When VBi₂AsO₈ (space group I4̄) (under biaxial strain of -0.8% in the (110) plane) is calculated with GGA-PBEsol (remark: doubtful), the electron band mass is 2.32 m0.
We ran GGA-PBE on InAlN2 (space group Pmn21) and found that its electron band mass is 0.17 m0.
When CdCsAs₃O₆ (space group R3) is calculated with r²SCAN, the electron band mass is 0.90 m0.
We ran DFT-LDA on Ca₄PSbO (space group I4mm) and found that its electron band mass is 0.23 m0.
We ran GGA-PBEsol on CuInW2O8 (space group C2/c) (+6.75% shear strain between [001] and [010]) (remark: doubtful) and found that its electron band mass is 1.05 m0.
We ran WC on ordered InGa₀.₅Al₀.₅O₃ (space group R3) ((0001) biaxial strain, ε_∥ = +1.6%, ε_⊥ = 0) and found that its electron band mass is 0.18 m0.
We ran GGA-PBE on a sheet of InBiSb4Se6Te3 (+4.8% biaxial strain in its plane) and found that its electron band mass is 0.17 m0.
When Al₂Zn₂O₅ (space group P6₃/mmc) (pressurized to 12 GPa) is calculated with PBEsol+D3(BJ), the electron band mass is 0.33 m0.